[PBEsol+SOC] Pt4CoAl5 (P4/mmm), +4.5% shear strain between [001] and [100]: average DOS within approximately ±0.2 eV of the Fermi level = 0.388 states/eV per atom, maximum local spin moment = 0.658 μ_B, maximum absolute local orbital moment = 0.028 μ_B
[DFT-HSE06] K2ZrTaN6 (Fm-3m, No. 225): average volume per atom = 15.1 Å3/atom
[SCAN+rVV10] HgZn3Se4 (P-4m2): harmonic mean of the directional hole effective masses = 0.198 m_e
[DFT-PBEsol] ordered Mg0.5Zn0.5Se (P-6m2, No. 187): a-axis length = 4.353 Å, unit cell dimension c = 5.647 Å, ρ = 4.437 g cm⁻³, mean nearest-neighbor separation = 2.513 Å, minimum first-shell coordination distance d_min of Mg = 2.513 Å, maximum first-shell bond length around magnesium = 2.824 Å